Computed values

[r2SCAN] orthorhombic PrNiIn4 (space group Cmcm): Pr 5d electron count per atom (filled states) = 2.3, E_F-referenced center of mass of the occupied Pr 5d partial DOS = -2.27 eV, Ni 3d electron count per atom (filled states) = 8.9, E_F-referenced center of mass of the occupied Ni 3d partial DOS = -1.87 eV, In 5s electron count per atom (filled states) = 1.1, E_F-referenced center of mass of the occupied In 5s partial DOS = -5.76 eV
[r²SCAN+rVV10] cubic ordered In0.75Al0.25Sb (space group P-43m): In 5s electron count per atom (filled states) = 1.1, occupied In 5s band center relative to the valence band maximum = -5.90 eV, In 5p electron count per atom (filled states) = 1.9, Al 3p electron count per atom (filled states) = 1.9, Sb 5s electron count per atom (filled states) = 1.5, occupied Sb 5s band center relative to the valence band maximum = -9.36 eV
[r²SCAN+rVV10] PuGeI6 (space group C2/m): Pu 6d electron count per atom (filled states) = 2.4, Pu 5f electron count per atom (filled states) = 5.1, occupied Pu 5f band center relative to the valence band maximum = -1.54 eV, Ge 4s electron count per atom (filled states) = 1.9, occupied Ge 4s band center relative to the valence band maximum = -6.52 eV, Ge 4p electron count per atom (filled states) = 1.9
[r²SCAN+U+rVV10] tetragonal K2WOCl5 (space group I4mm): Cl 3p electron count per atom (filled states) = 5.5, occupied Cl 3p band center relative to the valence band maximum = -2.19 eV
[r²SCAN+rVV10] Y8GeTe3S3 (space group R-3m): Y 4d electron count per atom (filled states) = 2.2, E_F-referenced center of mass of the occupied Y 4d partial DOS = -3.00 eV, Ge 4s electron count per atom (filled states) = 1.4, E_F-referenced center of mass of the occupied Ge 4s partial DOS = -8.55 eV, Ge 4p electron count per atom (filled states) = 3.2, E_F-referenced center of mass of the occupied Ge 4p partial DOS = -2.08 eV
[r2SCAN] Ag5(SeO4)F2 (space group Amm2): Ag 4d electron count per atom (filled states) = 9.9, E_F-referenced center of mass of the occupied Ag 4d partial DOS = -3.43 eV, Se 4p electron count per atom (filled states) = 1.5, E_F-referenced center of mass of the occupied Se 4p partial DOS = -8.77 eV, O 2p electron count per atom (filled states) = 4.7, E_F-referenced center of mass of the occupied O 2p partial DOS = -5.75 eV
[r2SCAN] tetragonal Sm2Cu2In (space group P4/mbm): Sm 5d electron count per atom (filled states) = 2.3, E_F-referenced center of mass of the occupied Sm 5d partial DOS = -2.07 eV, Cu 3d electron count per atom (filled states) = 9.7, E_F-referenced center of mass of the occupied Cu 3d partial DOS = -3.32 eV, In 5s electron count per atom (filled states) = 1.2, E_F-referenced center of mass of the occupied In 5s partial DOS = -5.62 eV
[r2SCAN] orthorhombic LaPdCuAl5 (space group Imm2): Cu 3d electron count per atom (filled states) = 9.7, E_F-referenced center of mass of the occupied Cu 3d partial DOS = -4.16 eV, Al 3p electron count per atom (filled states) = 2.2, E_F-referenced center of mass of the occupied Al 3p partial DOS = -3.58 eV